{"formula": "monocation [Cu(C2H3N3)(H2O)2]⁺ in water solution", "case": "distorted T-shaped, singlet, ligand bound by 1 ring N, protonated at ring N; ligand, in any protonation state: 1,2,4-triazole", "xc": "B3LYP-D4/C-PCM with no outer waters", "bond length d(Cu–N) to the ligand's ring donor atom [Å]": 1.914, "min. Cu–water bond length [Å]": 1.984, "longest Cu–OH2 bond length [Å]": 2.273}
{"formula": "aqueous [Cu(CH2N5)2(H2O)3]", "case": "square pyramidal, doublet, ligand bound by 2 ring N; ligand, in any protonation state: 5-aminotetrazolate", "xc": "B3LYP-D4/C-PCM with no outer waters", "bond length d(Cu–N) to the ligand's ring donor atom [Å]": 1.959, "min. Cu–water bond length [Å]": 2.062, "longest Cu–OH2 bond length [Å]": 2.281}
{"formula": "aqueous [Cu(C3H4N2)(OH)(H2O)3]⁺", "case": "square pyramidal, doublet, ligand bound by 1 ring N, protonated at ring N; ligand, in any protonation state: pyrazole", "xc": "B3LYP-D4/C-PCM with no outer waters", "bond length d(Cu–N) to the ligand's ring donor atom [Å]": 2.000, "d(Cu–OH) [Å]": 1.911, "min. Cu–water bond length [Å]": 2.061, "longest Cu–OH2 bond length [Å]": 2.339}
{"formula": "[Cu(C3H4N2)(H2O)4]²⁺ in aqueous solution", "case": "square pyramidal, doublet, ligand bound by 1 ring N, protonated at ring N; ligand, in any protonation state: imidazole", "xc": "B3LYP-D4/C-PCM with no outer waters", "bond length d(Cu–N) to the ligand's ring donor atom [Å]": 1.955, "min. Cu–water bond length [Å]": 2.023, "longest Cu–OH2 bond length [Å]": 2.239}